DFT results

1. YGaO$_{3}$ (Pm-3m, No. 221): vdW-DF-C09 V/N 11.1 Å³/atom